First-principles data

Cu$_2$MgS$_2$ in R$\bar{3}$m; DFT (r2SCAN); average volume per atom: 15.7 Å³ per atom